Simulation summary

## diamond-cubic Ge (Fd-3m), Rh on Ge's site, net spin 0 μB at charge +1 and 1 μB at charge 0
r2SCAN results
remark: such barriers missed their lab check, and real ones can be far lower
Marcus capture barrier (electron capture at charge +1): 1.22 eV
classical capture barrier from the configuration-coordinate curves (hole capture at charge 0): 0.12 eV
Marcus capture barrier (hole capture at charge 0): 0.11 eV

## amorphous SiO$_2$ with a methylated surface, used as a model of SiOCH, having 2.8 Si-CH$_3$ and 1.4 OH per square nanometer, reaction O-[C5H13O2Si]* + MoO2Cl2 → O-MoO2Cl* + [C5H13O2Si]Cl at a full inhibitor layer of trimethoxy(propyl)silane (bound by Si(nPr)(OMe)3 + H* → SiC5H13O2* + CH4O; 0.7 per nm²), A = 1.45 nm² per cell
ωB97M-V//r²SCAN+rVV10 results
remark: not checked against measurements; one patch of a glass that a learned potential made; the slab may have a lower form
transition-state energy (relative to the separated reactants): 0.68 eV
activation barrier (from the adsorbed state): 1.27 eV
reaction energy (from the separated reactants to the adsorbed products): -0.19 eV
reaction energy (from the separated reactants to the separated products): 0.66 eV

## O_Sc in Al$_3$Sc(111) (Al/Sc-terminated, site depth 4.9 Å), optimized geometry has O off its nominal site
RPBE on rescaled rev-vdW-DF2 geometries results
remark: the same calculation in rev-vdW-DF2 missed its lab check on pure metals
substitution energy (O taken from gaseous H2O minus H2, Sc returned to solid Sc): 2.06 eV

## gas-phase reaction Si(CH3)3(NHSi(CH3)3) + cyclo[CH2SiH2CH2SiH2] → Si(CH3)3(CH2SiH2CH2SiH2NHSi(CH3)3), second reactant: a molecular model of a carbosilane ring of two Si; surface modeled: a low-k organosilicate
ωB97X-D3(BJ) results
Si-N distance (reacting bond in the first reactant): 1.73 Å
Si-N Mayer bond order (reacting bond in the first reactant): 1.08
Hirshfeld charge on the Si at the reaction site in the first reactant: 0.42 e
Si-C distance (reacting bond in the second reactant): 1.89 Å
Si-C Mayer bond order (reacting bond in the second reactant): 1.03
Hirshfeld charge on the Si at the reaction site in the second reactant: 0.34 e

## a-InGaZnO$_4$ cooled at a rate of 3 × 10¹² K/s, O atom (bonded to 2 In, 1 Ga and 1 Zn; 3.05 Å from the defect) at an O vacancy holding two H (charge +2; as one H on metal and a hydroxyl; the missing O was bonded to 3 In and 1 Zn; nearest metals In at 2.1 Å, In at 2.1 Å, In at 2.6 Å, Zn at 2.7 Å and Ga at 3.2 Å)
HSE06 on r²SCAN geometries results
remark: such values missed their lab check; a learned potential made the glass; the sign means little, as η is near 1
quadrupole coupling C_Q of ¹⁷O: 2.01 MHz

## AlN (P6$_3$mc), wurtzite-type, uniaxial tensile stress ∥ [2$\bar{1}$$\bar{1}$0] added to a fixed isotropic tension of 2 GPa, cell otherwise relaxed, stress and strain taken from the prestressed state
r2SCAN results
distance between the Al-N neighbours that the load stretches most (at 0% tensile strain): 1.893 Å
distance between the Al-N neighbours that the load stretches most (at 1% tensile strain): 1.899 Å
distance between the Al-N neighbours that the load stretches most (at 2.5% tensile strain): 1.908 Å
distance between the Al-N neighbours that the load stretches most (at 5% tensile strain): 1.924 Å
distance between the Al-N neighbours that the load stretches most (at 7.5% tensile strain): 1.941 Å
distance between the Al-N neighbours that the load stretches most (at 10% tensile strain): 1.959 Å

## amorphous Ga$_2$O$_3$, Ga atom (neighbours O at 1.89, 1.91, 2.05 and 2.13 Å; nearest metal Ga at 3.10 Å; 1.77 Å from the defect) with the most spin in its sphere at an O vacancy (charge +1; the missing O was bonded to 3 Ga; nearest metals Ga at 1.8 Å, Ga at 1.9 Å, Ga at 2.6 Å, Ga at 3.1 Å and Ga at 3.5 Å)
HSE06 on r²SCAN geometries results
remark: not checked against measurements; a learned potential made the glass; this method's Ga and In couplings were 30 to 70% too small in two measured radicals; the isotropic part lacks core polarization; this form is never the stable one in HSE06
isotropic ⁶⁹Ga hyperfine coupling: 2663 MHz
principal ⁶⁹Ga hyperfine value (smallest in size): 2604 MHz
principal ⁶⁹Ga hyperfine value (middle in size): 2606 MHz
principal ⁶⁹Ga hyperfine value (largest in size): 2778 MHz

## H$_2$O$_2$ adsorbed on the hydroxylated bixbyite Y$_2$O$_3$ (111) surface (3.1 bridging OH nm⁻²), molecularly adsorbed at 0.52 per nm²
r²SCAN+rVV10 results
remark: at best metastable, as a reacted form is lower in r2SCAN+rVV10; a bond of the surface opens
shortest bond from adsorbate O to surface Y: 2.42 Å
shortest hydrogen bond (O-H···O, from the adsorbate's H to the acceptor): 1.53 Å
largest change in O-H bond length on adsorption: 0.063 Å
largest change in O-O bond length on adsorption: 0.012 Å

## 4H-SiC, N$_\text{i}$–O$_\text{i}$ complex, 4H polytype, charge +2, spin 1/2, about Cs symmetry, nucleus: C with 1 N at 1.39 Å and 3 Si at 1.85 to 1.97 Å, 1.39 Å from the atom with the most spin
DD-PBE0 on HSE06 geometries results
isotropic ¹³C hyperfine coupling a: -9.61 MHz
axial ¹³C hyperfine coupling b (A∥ = a + 2b): 11.3 MHz
net spin on the atom (in its Voronoi cell): 0.108 electrons

## CF2 adsorbed on bare Cu(111), coverage 1.14 per nm², intact
r²SCAN+rVV10 results
net Bader charge on the adsorbate: -0.39 e
work function change on adsorption: 0.09 eV

## aq. reaction producing H$_2$ + GeF(OH)(GeH$_3$)$_2$ from H$_2$O + GeHF(GeH$_3$)$_2$, undissociated solutes at 1 mol L⁻¹ in pure water, no explicit solvent molecules
ωB97M-V/SMD//B3LYP-D4 results
remark: checked against only a few measurements
Gibbs energy of reaction at 25 °C: -18.4 kJ/mol
electronic energy of reaction: -7.0 kJ/mol

## clean RuAl(110), N atom (in C2H5N; bonded to 2 C, and to Al and Ru of the surface) of reacted Ta(NMe2)5 (split into C8H24N4Ta (on Al and Ru), C2H5N (on Al and Ru) and H (on Ru)), θ = 1.00 nm⁻²
r²SCAN ΔSCF on r²SCAN+rVV10 geometries results
remark: its lab check passed, but had no case like this; other products may be lower
core-level N 1s binding energy (from the Fermi level, calibrated to one measured line): 398.84 eV

## Al–W pair (neutral atoms, isolated), energies in the center-of-mass system, classical scattering by the repulsive branch of the lowest state identified
scalar-relativistic PBE0 results
remark: not checked against measurements
momentum-transfer cross section (at 100 eV): 3.90 Å²
momentum-transfer cross section (at 300 eV): 2.36 Å²
momentum-transfer cross section (at 1000 eV): 1.20 Å²
momentum-transfer cross section (at 3000 eV): 0.609 Å²

## gas-phase reaction Mo(MeCp)(CO)(NO) + Si(OH)2(OSiH3)2 → MoH(OSi(OH)(OSiH3)2)(MeCp)(CO)(NO), second reactant: a molecular model of a geminal silanol; surface modeled: silica
transition-state theory with Eckart tunneling on r²SCAN-D4//ωB97X-D3(BJ) results
remark: not checked against measurements; overstated, as the saddle lies below the reactants
log10 of the rate constant in cm³ molecule⁻¹ s⁻¹ (100 °C, high-pressure limit): -10.6
log10 of the rate constant in cm³ molecule⁻¹ s⁻¹ (200 °C, high-pressure limit): -12.0
log10 of the rate constant in cm³ molecule⁻¹ s⁻¹ (300 °C, high-pressure limit): -13.0
log10 of the rate constant in cm³ molecule⁻¹ s⁻¹ (400 °C, high-pressure limit): -13.6

## hydrogen abstraction from H$_2$O* by acac*, yielding OH* and Hacac*, on Rh(111), Hacac: acetylacetone (enol), acac: acetylacetonate
harmonic transition-state theory on optB88-vdW//rev-vdW-DF2 results
remark: the same calculation in rev-vdW-DF2 missed its lab check on barriers; the saddle is mainly another motion than the bond's breaking
log10 of the forward rate constant in s⁻¹ (200 °C, per site at unit coverages): 8.1
log10 of the forward rate constant in s⁻¹ (300 °C, per site at unit coverages): 8.5
log10 of the forward rate constant in s⁻¹ (400 °C, per site at unit coverages): 8.8
log10 of the backward rate constant in s⁻¹ (300 °C, per site at unit coverages): 11.2

## an adlayer of CH3O on Si-terminated tetragonal WSi2(112), 1.24 nm² cell
optB88-vdW//rev-vdW-DF2 results
remark: not checked against measurements; the surface itself rearranges
mean formation energy per adsorbate (5.6 per nm², against CH4(g), H2O(g) and H2(g)): -0.38 eV
mean formation energy per adsorbate (6.4 per nm², against CH4(g), H2O(g) and H2(g)): -0.33 eV
mean formation energy per adsorbate (7.2 per nm², against CH4(g), H2O(g) and H2(g)): -0.24 eV
mean formation energy per adsorbate (8.0 per nm², against CH4(g), H2O(g) and H2(g)): -0.19 eV
mean formation energy per adsorbate (9.6 per nm², against CH4(g), H2O(g) and H2(g)): 0.03 eV

## zincblende GeSi, point defect Cr$_\text{Si}$, chemically ordered model, uncharged defect, 2 unpaired e⁻
r²SCAN + T-matrix and Boltzmann transport results
remark: this method missed its lab check; leaves out scattering by the defect's spin or reorientation; the real, disordered material conducts heat much less well
lattice thermal conductivity at 300 K (1e17 defects/cm³): 127 W/(m K)
lattice thermal conductivity at 300 K (1e18 defects/cm³): 123 W/(m K)
lattice thermal conductivity at 300 K (1e19 defects/cm³): 98.5 W/(m K)
lattice thermal conductivity at 300 K (1e20 defects/cm³): 50.4 W/(m K)
lattice thermal conductivity at 300 K (1e21 defects/cm³): 18.2 W/(m K)

## clean W(110), reaction AlMe3 → AlMe2* + Me* (AlMe3 = trimethylaluminium) at a full inhibitor layer of butanethiol (bound by BuSH → C4H9* + S* + ½ H2; 2.7 per nm²), 1.48 nm² slab cell, gas phase at 10 Pa
transition-state theory on rev-vdW-DF2//r²SCAN+rVV10 results
remark: not checked against measurements; from a constrained structure, not a true saddle; the inhibitors move aside, over an unknown barrier; the top may be a constrained point on the way into the layer; with estimated vibrations
Arrhenius activation energy of the reaction from the adsorbed state (250 °C): 1.16 eV
log10 of the rate constant of the reaction from the adsorbed state in s⁻¹ (250 °C): 4.3
log10 of the reverse rate constant in s⁻¹ (250 °C): 4.6
log10 of the forward rate per site in s⁻¹, ignoring the reverse reaction (250 °C): -2.4

## additional indium atom in the amorphous InGaZnO$_4$ matrix, net charge +3, Fermi energy at midgap, cell average over ground-state sites
HSE06 on r²SCAN geometries results
remark: not checked against measurements; a learned potential made the glass
solution energy (against a free In atom): -5.49 eV

## 2H-MoS2 (P63/mmc), O on S's site next to interstitial H, 2H polytype, at the measured lattice, charge +1, C3v symmetry
HSE06 results
bond length H-O (at the defect): 0.969 Å

## (10$\bar{1}$0) surface of wurtzite ZnO with 1.5 HBr per nm² adsorbed on the bare surface, removal of one surface atom as H2O(g), surface area of 1.34 nm² per cell
HSE06//r²SCAN+rVV10 results
remark: not checked against measurements; an upper bound
removal energy (at the easiest site found, with any ligands taken from the surface): 3.52 eV

## gas-phase ion-pair formation e⁻ + SiH2(OSiMe3) → SiH2⁻ + OSiMe3⁺ (rearranged) + e⁻
CCSD(T)//ωB97X-D3(BJ) results
remark: not checked against measurements
thermochemical threshold energy at 0 K: 9.47 eV

## MoOCl$_4$(ads) on surface-fluorinated α-phase Al$_2$O$_3$(0001) with 15.3 bridging F per 100 Å², molecularly adsorbed at 0.73 per nm²
r²SCAN+rVV10 results
shortest nonbonded distance from adsorbate Mo to surface F: 3.65 Å
largest change in Mo-Cl bond length on adsorption: 0.005 Å
largest change in Mo-O bond length on adsorption: -0.001 Å

## clean Mo(110), Mo(CO)6 adsorbed on a full inhibitor layer of aniline (bound by aniline → C6H6N* + ½ H2; 2.6 per nm²), less one molecule per cell,, A = 1.54 nm² per cell
transition-state theory on r²SCAN+rVV10 results
remark: not checked against measurements; with estimated vibrations
log10 of the rate constant of molecular desorption in s⁻¹ (150 °C): 11.6

## planar-constrained hexagonal h-GaN with 16.7% of the cations replaced by B, in-plane lattice fixed to that of wurtzite (0001) at -1% biaxial strain, one Ga$_{40}$B$_8$N$_{48}$ special quasirandom structure
LDA results
remark: not checked against measurements
energy relative to the wurtzite film: 461.4 meV per formula unit

## additional In atom in organosilicate glass (SiCOH) containing one CH3 group for every three Si, E$_F$ − E$_{VBM}$ = E$_g$/2
r²SCAN+rVV10 on r²SCAN geometries results
remark: not checked against measurements; the glass is a bond-switching model
most stable charge state: 1 e

## a-InZnO (In:Zn = 5:1), O atom (bonded to 3 In and 1 Zn; 2.84 Å from the defect) at interstitial H (charge -1; as H on metal; nearest metals In at 1.9 Å, In at 2.3 Å, Zn at 2.6 Å, Zn at 2.9 Å and In at 3.2 Å)
r2SCAN results
remark: not checked against measurements; a learned potential made the glass; usually not the lowest form at this charge; without the cell's charged background, about 0.2 eV higher per unit of positive charge; with the core hole its sign may differ
initial-state O 1s binding-energy shift (relative to its element's mean in the defect-free film): 0.18 eV
initial-state O 1s binding-energy shift (relative to the same atom without the defect): 0.01 eV

## low-k organosilicate glass (SiCOH) with a 1:3 CH3:Si ratio (Si$_{30}$C$_{10}$O$_{55}$H$_{30}$ supercell), reaction Si-O + NH3 → Si-NH2 + H-O of one molecule with one Si-O bond, single reaction site picked for a low TS: breaking bond 1.62 Å, first shell of attacked Si 4 O, first shell of leaving O 2 Si, angle at leaving atom 122°
transition-state theory on r²SCAN+rVV10 results
remark: not checked against measurements; the glass is a bond-switching model; the starting state may be no true minimum; no tunnelling or back reaction
log10 of the prefactor in s⁻¹ (including the zero-point term, 25 °C): 12.0
log10 of the rate constant in s⁻¹ (once the molecule is beside the bond, 400 °C): 2.4
log10 of the prefactor in s⁻¹ (including the zero-point term, 400 °C): 11.0
log10 of the rate constant in s⁻¹ (once the molecule is beside the bond, 900 °C): 5.7
log10 of the prefactor in s⁻¹ (including the zero-point term, 900 °C): 10.6

## C3≡Si• center with its central Si replaced by Sb near the polar-face 4H-SiC/SiO$_2$ interface, 0.8 Å inside 4H-SiC from interface 1, SiO$_2$/4H-SiC on the (0001) Si face
HISS results
remark: one site in one model; the same calculation in HSE06 missed its lab check
transition level above valence band of 4H-SiC (+1/0): 0.65 eV

## a-Si$_3$N$_4$ slab terminated by NH$_2$ (4.3 nm⁻²) and NH (4.3 nm⁻²), reaction N-H* + Ru(tmm)(CO)3 → N-Ru(CO)3(tmm·H)* (Ru(tmm)(CO)3 = tricarbonyl(trimethylenemethane)ruthenium) at a full inhibitor layer of butanoic acid (bound by nPrCOOH + NH2* → C4H7O2* + NH3; 4.3 per nm²), A = 1.16 nm² per cell
HSE06-D3(BJ)//r²SCAN+rVV10 results
remark: not checked against measurements; its edge-sharing tetrahedra may be unusually reactive; one patch of a glass that a learned potential made; the slab has a lower form
reaction energy (from the separated reactants to the adsorbed products): 1.90 eV

## amorphous organosilicate dielectric (SiCOH) containing one -CH3 group per silicon atom (simulated as Si$_{22}$C$_{22}$O$_{33}$H$_{66}$), reaction Si-O + H2O → Si-OH + H-O of one molecule with one Si-O bond, minimum encountered when sampling such bonds
PBE0-D3(BJ) on r²SCAN+rVV10 geometries results
remark: barely checked against measurements; the glass is a bond-switching model; probably about 0.2 eV too low, to judge by coupled cluster on molecules
transition-state energy (relative to the free gas and the empty glass): 1.12 eV

## charge-compensated Yb-doped tetragonal ZrO$_2$ (P42/nmc) with Yb on 6.25% of cation sites and vacancies on 1.56% of O sites, σ = 0, single SQS configuration, Zr$_{30}$Yb$_2$O$_{63}$
r²SCAN+rVV10 results
remark: not checked against measurements; 4f levels left out
calculated band gap (counting any defect levels): 4.50 eV